First-principles data

HfO2 in Pca21, Co on Hf's site / r²SCAN (remark: this charge state isn't settled) / local moment on the Co atom (charge +2, in its PAW sphere) 0.83 μB / local moment on the Co atom (charge +1, in its PAW sphere) 1.30 μB / local moment on the Co atom (charge -1, in its PAW sphere) 3.03 μB / local moment on the Co atom (charge -2, in its PAW sphere) 2.69 μB / local moment on the Co atom (charge -3, in its PAW sphere) 1.98 μB
bixbyite In2O3, Sn_In-O_i pair, charge +1, C1 symmetry, local vibrational mode: the only one found about its light atoms, mainly a stretch of O-O / r²SCAN / share of the mode's kinetic energy (on the defect's O) 0.51 / share of the mode's kinetic energy (on an O 1.48 Å from the defect's O) 0.48 / angle of the motion from a ⟨111⟩ direction (for the defect's O) 15 degrees
glassy Ga2O3, O atom (bonded to 3 Ga at 1.89 to 1.99 Å), quenched structure 7, no defects / HSE06 on r²SCAN geometries (remark: such values missed their lab check; a learned potential made the glass) / quadrupole coupling C_Q of ¹⁷O 2.38 MHz
NiSi2 in Fm-3m, Sc on Ni's site, rich limits set by the pure elements or spontaneous vacancies, ignoring other compounds / PBEsol on r²SCAN geometries (remark: not checked against measurements) / solution energy (Ni-rich, Sc from bulk Sc) 3.25 eV / solution energy (Si-rich, Sc from bulk Sc) 1.89 eV
zinc blende ZnO co-doped with 16.7% Li and 16.7% Sc on the cation sites, fully relaxed Zn32Li8Sc8O48 supercell, one special quasi-random structure / r²SCAN+rVV10 / volume per cation site 23.65 Å³
bare Rh(111), ordered monolayer of the sulfonic acid C6H6O3S (R-SO3H → RSO3* + ½ H2, R = phenyl), 4.02 molecules per nm², 2 per cell / rev-vdW-DF2 / mean number of bonds to the surface 3 per molecule / mean bond length from the molecule's O to the surface's Rh 2.21 Å
δ-ZnCl2(100), ligand transfer Cl* + Sn(acac)2 → acac* + SnCl(acac), which hands acac to a top Zn atom (originally bonded to 4 Cl), 1.82 nm² cell / rev-vdW-DF2//r²SCAN+rVV10 (remark: not checked against measurements) / adsorption energy before reaction (negative if bound) -0.57 eV / reaction energy (from the separated reactants to the adsorbed products, before desorption) 0.48 eV / reaction energy (from the separated reactants to the separated products, in the surface's lowest form found) -0.08 eV
clean Ge(001)-2×1, reaction Si3H8(g) → SiH(SiH3)2* + H* (dissociative adsorption; SiH(SiH3)2 goes to the Sn atom and H to the Ge atom) at neighbouring atoms of two dimers in one row (bare Ge and bare Sn), 2.56 nm² cell / r²SCAN+rVV10 / zero-point correction to the activation barrier (from the adsorbed state) -0.08 eV / zero-point correction to the transition-state energy (relative to the separated reactants) -0.06 eV / zero-point correction to the adsorption energy before reaction 0.02 eV
the aqueous cleavage of the Si-O bond of Si(OSiH3)F2-OSiH3 (a cluster model of SiO2) by F⁻, 4 further explicit waters, etchant at 1 mol/L, associative path / ωB97M-V/SMD//B3LYP-D4 (remark: this method missed its lab check; the change with temperature is unreliable) / Gibbs energy barrier at 80 °C (largest rise from the reactants or any minimum reached first) 52.4 kJ/mol / log10 of the Eyring rate per bond in s⁻¹ (80 °C, 1 mol/L of etchant) 5.1
antipolar orthorhombic (Pbca) HfO2 with Y on 12.5% of the cation sites and Mo on 6.25% of the cation sites, stress-free, one quasi-random Hf26Y4Mo2O64 cell / r²SCAN (remark: not checked against measurements) / energy relative to the polar Pca21 phase -2.1 meV per formula unit
ZrSi2 in Cmcm, P_i, non-ground-state site, P occupying an Si site and displacing that Si, CN 3 Si / 4 Zr, host Si off lattice sites, d = 0.36 Å to nearest ideal Si site / PBEsol on rescaled r²SCAN geometries (remark: not checked against measurements) / relative energy (above r2SCAN's most stable site, which has P next to 3 Si and 4 Zr, host Si displaced off the lattice sites; without zero-point energy) 0.07 eV
NbAs in I4_1md, free-standing (112) slab, 0.68 nm thick,, 6 atomic planes, asymmetric terminations, Nb-terminated upper surface with an ordered array of 3.2 N adatoms per nm², 300 K, current parallel to [11-1] / PBEsol + non-self-consistent spin-orbit coupling on rescaled r²SCAN geometries (remark: not checked against measurements; functionals differ widely on its moments) / ballistic conductance per width 2.27 G₀/nm / ballistic conductance per cross-sectional area 0.261 ×10¹⁵ S/m² / ratio to the bulk's ballistic conductance per area 9.12 / ratio to the bulk's conductivity (at the same constant relaxation time) 5.26
reaction Ru(tmm)(CO)3* → Ru(tmm)(CO)2* + CO* on Ru(10-15) precovered with 11.8 H per nm², 1.69 nm² cell, tmm: trimethylenemethane / harmonic transition-state theory on rev-vdW-DF2 (remark: this method missed its lab check on clean surfaces' barriers; may be too fast, as any rise to the separated fragments isn't counted) / log10 of the reaction probability per collision from the gas (300 °C, if the layer doesn't block it) 0.0
SiO2/Si0.75Ge0.25(110) strained to Si, Si dangling bond (backed by three Si, a centre of the Pb family) near the interface, 0.7 Å into the Si0.75Ge0.25 from interface 2, total charge -1, reaction: Si-H → H in one of that atom's back bonds / HSE (remark: one path at one site in one model; the end is hardly a minimum; a carrier stays in the bands, so the reacting atoms have another charge; this method missed its lab check) / reverse barrier 0.00 eV / reaction energy (final less initial state) 1.99 eV
a Si dangling bond (backed by three C) with N in place of the Si near the interface of SiO2 on the polar faces of 4H-SiC (model 3), 0.7 Å into the 4H-SiC from interface 1, the Si face, (0001), of 4H-SiC against SiO2 / HSE (remark: one site in one model; not checked against measurements) / passivation reaction energy (negative if exothermic) exchanging atoms with N2 molecules and Si (Fermi level at mid-gap of 4H-SiC) 3.02 eV
Be on Ta's site in amorphous Ta4N5, mean over sites / RPBE on r²SCAN geometries (remark: not checked against measurements; a learned potential made the glass; some hops don't start from their lowest state; only 2 sites gave a value; sites were chosen for an easy hop of the host's atom) / barrier to hop into a neighbouring Ta vacancy 0.30 eV
Hf2Si2O5N2 with an amorphous structure, reaction Hf-O + NH3 → Hf-NH2 + H-O of one molecule with one Hf-O bond, at one representative 2.03 Å Hf–O bond, attacked Hf coordinated by 5 O and 1 N, leaving O by 1 Si and 2 Hf at 84° and 131° to that bond / rev-vdW-DF2 on r²SCAN+rVV10 geometries (remark: the same calculation in r2SCAN+rVV10 missed its lab check on reaction energies; a learned potential made the glass; other bonds change too; the search is unsure in glasses with a metal; the attacked bond doesn't fully break) / reaction energy (from the free gas and the empty glass, negative if favourable) 1.41 eV
α-Al2O3 in R-3c, Rh_Al, charge +2, spin 1, about C1 symmetry, nucleus: O with 1 Rh at 1.84 Å and 3 Al at 1.93 to 2.11 Å, 1.84 Å from the atom with the most spin / HSE / principal ¹⁷O hyperfine value (smallest in size) -12.2 MHz / principal ¹⁷O hyperfine value (middle in size) 13.6 MHz / principal ¹⁷O hyperfine value (largest in size) -40.2 MHz / core-polarization part of the isotropic ¹⁷O hyperfine coupling 22.0 MHz
a Ge dangling bond (backed by two Ge and one O) near the interface of Al2O3 on Ge(001), 0.3 Å into the Ge from interface 2, the lower (001) face of Ge against Al2O3, total charge 0, reaction: Ge-H + H′2 → Ge-H′ + HH′ / HISS (remark: one path at one site in one model; more than one step, with one saddle converged; not checked against measurements) / forward barrier 2.06 eV / reverse barrier 2.06 eV
hexagonal La2O3(0001) hydroxylated to 10.0 OH/nm², reaction O-H* + InMe3 → O-InMe2* + CH4 (first ligand exchange), surface cell area 1.20 nm² / r²SCAN+rVV10 / Bader charge of the reacting O atom at the transition state -1.34 e / Bader charge of the reacting H atom at the transition state 0.53 e / Bader charge of the reacting In atom at the transition state 1.48 e / Bader charge of the reacting C atom at the transition state -0.45 e
α-cristobalite SiO2(101) surface with 4.9 single silanol groups/nm², reaction O-SiHCl2* + N2O → O-SiCl2(OH)* + N2 (oxidant's insertion; following O-H* + SiHCl3 → O-SiHCl2* + HCl; the grafted Si is bonded to one O of the surface), 1.63 nm² surface cell / transition-state theory on rev-vdW-DF2//r²SCAN+rVV10 (remark: not checked against measurements) / log10 of the rate of crossing the barrier in s⁻¹ (from the gas at 1 Torr, per free site, 100 °C) -19.1 / log10 of the rate of crossing the barrier in s⁻¹ (from the gas at 1 Torr, per free site, 200 °C) -14.4 / log10 of the rate of crossing the barrier in s⁻¹ (from the gas at 1 Torr, per free site, 300 °C) -11.3 / log10 of the rate of crossing the barrier in s⁻¹ (from the gas at 1 Torr, per free site, 400 °C) -9.0 / log10 of the rate constant of crossing the barrier in s⁻¹ (from the adsorbed state, 100 °C) -12.3 / log10 of the rate constant of crossing the barrier in s⁻¹ (from the adsorbed state, 200 °C) -7.1
polar Pca2_1 Hf0.5Zr0.5O2(001) slab between the (110) faces of two chromium electrodes shorted together, 8 cation planes thick, ordered alloy, bcc Cr strained to fit the film, abrupt single-domain model, polarization counted from cubic fluorite, polarized from bottom to top, with one O moved from the film's outermost layer into the electrode at the bottom interface, one per 79 Å², neutral cell, planes counted from the interface that the polarization points away from / r²SCAN+rVV10 (remark: not checked against measurements; the electrode is strained by up to 5.4%) / density of states at the Fermi level in cation plane 7 0.0074 per eV per cation / density of states at the Fermi level in cation plane 8 0.17 per eV per cation
beta-Si3N4, B_Si-C_Si pair, M_tot = 2 μ_B at q = +1, M_tot = 1 μ_B at q = 0, metastable state at q = +1 / HISS (remark: such values missed their lab check) / emission width at 0 K (electron capture at charge +1) 0.71 eV
gaseous Ru(PH3), name: (phosphine)ruthenium / binary-encounter-Bethe (BEB) theory on G0W0 levels//ωB97X-D3(BJ) (remark: not checked against measurements; a species has a lower, rearranged form) / peak total electron-impact ionization cross section 14.3 Å² / electron energy at the peak of the ionization cross section 60 eV
Si in Fd-3m, Mg_i at the core of the undissociated screw dislocation, Burgers vector 1/2⟨110⟩, line along ⟨110⟩, core structure: glide set, reconstructed with a double period, one defect per 15.4 Å of line / r²SCAN (remark: not checked against measurements; an electronic state is unsure) / transition level above the bulk valence band (+1/0, at the core) 0.39 eV / transition level above the bulk valence band (+2/+1, in the bulk) 0.58 eV
interstitial O defect in the near-interface region of an amorphous Al2O3/bixbyite In2O3(001) stack, 2.7 Å into the amorphous Al2O3 from interface 2, bonded to 1 Al + 1 In + 1 O at charge +2, bonded to 2 Al + 2 In at charge -2, Fermi level at the VBM of bixbyite In2O3, against O2 molecules / r²SCAN (remark: one site in one model; includes a wider rearrangement of the stack; the defect moves or rebonds away from this site; not converged with the cell's size; its depth differs with its charge; not checked against measurements) / formation energy (charge -2) 4.39 eV
SiH3SiH2* → SiH3* + SiH2* step on a mixed Ru/Si-terminated CsCl-type RuSi(110) slab carrying 8.2 extra Si atoms per nm², 0.97 nm² surface supercell / r²SCAN+rVV10//rev-vdW-DF2 (remark: the same calculation in rev-vdW-DF2 missed its lab check on clean surfaces' barriers; a pose with a barely broken bond is lower; an adsorbed state may be short-lived) / reverse activation barrier from the separately adsorbed products 1.24 eV
tetragonal P42/nmc ZrO2 with Ca and W substituting 3.12% and 3.12% of the cations, respectively, fully relaxed Zr30CaWO64 supercell, one special quasi-random structure / DFT-LDA (remark: not checked against measurements) / shortest edge of the pseudocubic cell 5.037 Å / middle edge of the pseudocubic cell 5.049 Å / longest edge of the pseudocubic cell 5.104 Å
amorphous In-Zn-O with In:Zn = 2:1, In atom (bonded to 6 O at 2.11 to 2.33 Å), quenched structure 7, no defects / HSE06 on r²SCAN geometries (remark: such values missed their lab check, which had only other elements; a learned potential made the glass) / quadrupole coupling C_Q of ¹¹⁵In 201 MHz
O/TiN(111) (1 ML in bulk-continuation N sites, 1/3 of the O present as OH), C atom (in C11H24HfN3, which has no bond to the surface; bonded to H, 2 C and Hf; one of 5 alike) of reacted HfCp(NMe2)3 (turned into C11H24HfN3 (with H from the slab, with no bond to the surface)), areal coverage of 0.62 per square nanometer / r²SCAN on r²SCAN+rVV10 geometries (remark: an idealized termination; other products may be lower; the hole is probably overscreened in this small cell; a charge-transfer final state, so the main line may lie higher) / Bader charge of C (with the core hole, counting its charge) -1.30 e / adsorbate's gain of Bader electrons with the core hole (which overstates the charge transfer) 0.85
diamond-cubic Ge in Fd-3m, S on Ge's site next to a vacancy of Ge, at the measured lattice, charge +1, spin 1/2, about Cs symmetry, nucleus: Ge with 4 Ge at 2.44 to 2.48 Å, 2.48 Å from the atom with the most spin, mean of 2 alike / HSE (remark: probably depends on the cell's size; sensitive to the k-mesh) / net spin on the atom (in its Voronoi cell) 0.047 electrons / net s spin on the atom (in its PAW sphere) 0.002 electrons / net p spin on the atom (in its PAW sphere) 0.020 electrons / net d spin on the atom (in its PAW sphere) 0.003 electrons
3C-GaP, Zn_Ga-v_P pair, charge +1, spin 1/2, about C3v symmetry, nucleus: Zn with 3 P at 2.30 Å, part of the defect, 4.32 Å from the atom with the most spin / r²SCAN on HSE06 geometries (remark: this charge is never the stable one) / quadrupole coupling eQVzz/h of ⁶⁷Zn 59.4 MHz / net spin on the atom (in its Voronoi cell) 0.043 electrons